According to HSE06, Pb4Sn2TaSbO13 in #4 has a calculated band gap of 2.54 eV.